Simulation summary

[DFT (r2SCAN)] Ge1.889Si1.111N4 (P63/m, no. 176), random solid solution: mean nearest-neighbour Ge–N distance = 1.83 Å, mean nearest-neighbour Si–N distance = 1.74 Å
[r²SCAN with HSE06 band edges] Th2S5 (Pbcn), Th vacancy, in the growth that favours it most (remark: further charges may be stable): formation energy in the +4 charge state with the Fermi level at the valence band maximum = 2.34 eV, formation energy in the +3 charge state with the Fermi level at the valence band maximum = 2.25 eV, formation energy in the +2 charge state with the Fermi level at the valence band maximum = 1.98 eV, formation energy in the +1 charge state with the Fermi level at the valence band maximum = 2.69 eV, formation energy in the 0 charge state with the Fermi level at the valence band maximum = 2.45 eV, formation energy in the -1 charge state with the Fermi level at the valence band maximum = 3.32 eV
[DFT (r2SCAN)] BaTeF6 (Fdd2), (110) surface, ending in 2 F (out of 3 F) over half a plane of F, half a plane of Te, BaF, F, F, half a plane of F, F (out of 3 F) and 2 F: calculated band gap energy at the crystal face = 5.77 eV
[r²SCAN+rVV10 with HSE06 band edges] Ac3 I1 S8 Si2 (C2/c, no. 15), V_Si, in the growth environment that most promotes this defect (remark: further charges may be stable): formation energy in the +4 charge state with the Fermi level at the valence band maximum = -0.43 eV, formation energy in the +3 charge state with the Fermi level at the valence band maximum = -0.10 eV, formation energy in the +2 charge state with the Fermi level at the valence band maximum = -0.33 eV, formation energy in the +1 charge state with the Fermi level at the valence band maximum = 1.16 eV, formation energy in the 0 charge state with the Fermi level at the valence band maximum = 2.63 eV, formation energy in the -1 charge state with the Fermi level at the valence band maximum = 4.74 eV
[DFT (r2SCAN)] calcium nickel oxide (Ca2NiO4) (I4/mmm, no. 139), (101) facet, NiO termination above O: work function φ = 5.51 eV
[r²SCAN+U+rVV10] C4H6MnO6 (P212121), (010) surface, ending in H over HO, O, H (out of C2H), half a plane of H, 2 C (out of C2H) and O: on-site magnetic moment μ of the outermost Mn atoms = 4.21 μB
[r²SCAN+rVV10] lithium plutonium bromide (LiPu3Br8) (R-3m, no. 166): magnetic moment = 1.42 μB per atom
[DFT (r2SCAN)] lanthanum nickel oxide (La16Ni8O33) (I-4, no. 82): formation enthalpy = -2.94 eV atom⁻¹